First-principles data

## LaGaH4F2 [I4/mmm]
vdW-DF results
theoretical band gap: 2.06 eV